Computed values

formula & case & theory & remark & Si-Ni bond length (min) [Å] & longest Si–Ni bond [Å] & distance from surface Si to the bonded Cl atom of the adsorbate [Å] & distance from surface Si to the bonded Ti atom of the adsorbate [Å] \\
\hline
bare NiSi(010), in the setting Pnma, whose b is the shortest axis & surface Si atom (bonded to 4 Ni, and to Cl and Ti of the adsorbate; level with the adsorbate-free surface's top heavy atom; one of 2 alike) beside reacted TiCl4 (split into Cl3Ti (on Ni and Si) and Cl (on Si)), coverage 0.89 per nm² & r2SCAN+rVV10 & the thin slab distorts; the surface is metastable, as it has a lower form; other products may be lower & 2.29 & 2.55 & 2.20 & 2.68 \\